Simulation summary

[RPBE + defect scattering theory] cubic Al1 Ru1 in Pm-3m, Si_Ru (remark: not checked against measurements): residual resistivity per atomic percent in the dilute limit = 8.05 μΩ cm per at.%
[DD-PBE0 on HSE06 geometries] diamond cubic Si in Fd-3m, Au on Si's site next to N on Si's site, charge -1, spin 1/2, about Cs symmetry, nucleus: Si with 4 Si at 2.36 Å, 5.87 Å from the atom with the most spin, mean of 2 alike: site spin magnetisation (Voronoi-cell integration) = 0.015 electrons
[harmonic transition-state theory on RPBE//rev-vdW-DF2] CH3CCHC(CH3)O* → CH3CCHCCH3* + O* on Al/Sc-terminated Al3Sc(111): log₁₀ of the forward rate constant kf (s⁻¹) at 200 °C = 6.3, log₁₀ of the forward rate constant kf (s⁻¹) at 300 °C = 7.5, log₁₀ of the forward rate constant kf (s⁻¹) at 400 °C = 8.4, 300 °C reverse rate constant per site at unit coverages, log10(k/s⁻¹) = -6.0
[r2SCAN] B-Nb2O5 in C2/c, Si_i: Bader charge on Si for defect charge state q = +4 = 3.34 e
[harmonic transition-state theory on RPBE//rev-vdW-DF2] surface step NO(ads) → N(ads) + O(ads) on C54-phase TiSi2(111) with Si termination: log₁₀ of the forward rate constant kf (s⁻¹) at 200 °C = 12.6, log₁₀ of the forward rate constant kf (s⁻¹) at 300 °C = 12.7, log₁₀ of the forward rate constant kf (s⁻¹) at 400 °C = 12.8, 300 °C reverse rate constant per site at unit coverages, log10(k/s⁻¹) = -14.2
[HSE06 on r2SCAN geometries] amorphous phase of In-Ga-Zn-O with 2:1:2 cation stoichiometry, Zn atom (bonded to 5 O at 1.95 to 2.36 Å), defect-free, melt-quenched sample 3 (remark: such values missed their lab check; a learned potential made the glass; the sign means little, as η is near 1): ⁶⁷Zn quadrupolar coupling constant C_Q = -21.2 MHz
[r2SCAN] tetragonal (P42/nmc) ZrO2 with Se on 1.56% of the anion sites, stress-free, Zr32O63Se cell (remark: not checked against measurements; the tetragonal cell is distorted, and is tetragonal only on average; the cell is held, and may deform if free): ⟨ε∞⟩ = 5.13
[r2SCAN+rVV10] monoclinic (P21/c) HfO2 with Dy on 12.5% of the cation sites and compensating vacancies on 3.12% of the O sites, stress-free, one quasi-random Hf28Dy4O62 cell: mean Bader net atomic charge on dysprosium = 2.20 e, mean Bader net atomic charge on hafnium = 2.71 e, mean Bader net atomic charge on oxygen = -1.37 e
[r2SCAN] polar orthorhombic (Pca21) HfO2 with Nb on 3.12% of the cation sites and N on 1.56% of the anion sites, zero stress, single Hf31NbO63N SQS, single domain, axis 1 ∥ long axis, axis 3 ∥ P (fluorite reference) (remark: not checked against measurements): piezoelectric coefficient e33 = -1.27 C/m², piezoelectric coefficient e31 = -2.03 C/m², piezoelectric coefficient e32 = -1.57 C/m², piezoelectric coefficient e15 = -0.34 C/m², piezoelectric coefficient e24 = 0.68 C/m²
[r2SCAN+rVV10] vacuum-separated Hf0.5Zr0.5O2 (011) slab containing 8 cation layers and constructed from the monoclinic structure (space group P21/c), Hf and Zr ordered on alternating planes, unpassivated (remark: not checked against measurements): cation interlayer distance d_1,2, counted from the surface and averaged over the two sides of the slab = 1.269 angstrom, cation interlayer distance d_2,3, counted from the surface and averaged over the two sides of the slab = 2.273 angstrom, cation interlayer distance d_3,4, counted from the surface and averaged over the two sides of the slab = 1.484 angstrom, cation interlayer distance d_4,5, counted from the surface and averaged over the two sides of the slab = 2.180 angstrom
[r2SCAN+rVV10] cristobalite-like GeSe2 in I-42d, Y on Ge's site: Bader charge on Y for defect charge state q = +1 = 1.93 e, Bader charge on Y for defect charge state q = -1 = 1.90 e
[ωB97M-V/SMD//B3LYP-D4] the aqueous cleavage of the Si-O bond of SiF2-O in the ring SiF2O(SiH2O) (a cluster model of strained SiO2) by HF, 3 further explicit waters, etchant at 1 mol/L, associative path (remark: this method missed its lab check; the change with temperature is unreliable; rough, as its top isn't a saddle): Gibbs energy of activation at 80 °C taken as the largest increase from the reactants or any preceding minimum = 41.8 kJ mol⁻¹, log10 k (Eyring, per bond, k in s⁻¹, 80 °C, 1 M etchant) = 6.7
[r2SCAN+rVV10] cluster of 4 Ta atoms on adsorbate-free tetragonal W2N(001) isostructural with β-Mo2N, lowest-energy isomer identified, without surface reaction (remark: this method missed its lab check; rests on an intact structure that is metastable against reacting with the surface; the slab's magnetism may be an artefact; the surface is metastable, as it has a lower form): island binding energy per atom with respect to well-separated adatoms (> 0 if bound) = 0.79 eV, reaction energy for cluster(N) → cluster(N−1) + isolated adatom, all adsorbed = 1.49 eV, ΔE per atom relative to bulk metal = 0.79 eV, per-atom atomization energy of the supported cluster, to free atoms and the bare surface = 7.51 eV, fragmentation energy into adsorbed clusters of 2 and 2 atoms = 2.07 eV
[ωB97M-V//ωB97X-D3(BJ)] gas-phase dissociative ionization e⁻ + Zn(OiPr) → Zn⁺ + OiPr + 2 e⁻ (remark: not checked against measurements): thermodynamic threshold energy at 0 K = 10.63 eV
[HSE06 on r2SCAN+rVV10 geometries] isolated slab with 6 metal-atom layers built from bulk P42/nmc ZrO2 in the (001) orientation, indexed with a = 3.6 Å, b = 3.6 Å, c = 5.2 Å, coverage of 2 NH3 per 26 Å² on each surface (remark: not checked against measurements; the lowest empty level may be a vacuum state; it may have no barrier to the lower form; sensitive to the arrangement of H; only metastable; the k-mesh can miss a band edge): mean electron affinity of the two faces = 0.62 eV, calculated bandgap energy (counting any surface states) = 4.51 eV
[rev-vdW-DF2] SiH3SiH/MoSi2(110) (tetragonal phase, Mo/Si-terminated): nearest-neighbor distance from adsorbate Si to surface Si = 2.41 angstrom, shortest Si-Mo distance (adsorbate Si, surface Mo) = 2.57 angstrom, shortest H-Mo distance (adsorbate H, surface Mo) = 1.82 angstrom, max. Si-H bond length (adsorbate) = 1.77 angstrom, Si–Si bond length in the adsorbate = 2.62 angstrom